Simulation summary

According to DFT-LDA, Ga2In3P3As2 (Imm2, no. 44) (under biaxial strain of -1.5% in the (010) plane) has a direction-averaged hole mass mh (harmonic mean) of 0.092 m_0, a ΔE vs. the undeformed cell of 4.839 meV/atom and a mean biaxial stress (tension positive) of -2.211 GPa.
At the DFT (PBEsol) level, PdNdCd (P-62m, no. 189) shows a magnetic moment per atom of 1.2 Bohr magnetons per atom.